Simulation summary

Sn4Sc5 (C2/m, no. 12) was studied in DFT (r2SCAN), where its average Sn-site bond length (12 nearest neighbors) equals 3.217 Å.
SnAg2Au2 (C2/c, no. 15) was studied in DFT (r2SCAN), where its average Sn-site bond length (12 nearest neighbors) equals 2.989 Å.
SnIn4Mg4 (Cm, no. 8) was studied in DFT (r2SCAN), where its average Sn-site bond length (12 nearest neighbors) equals 3.247 Å.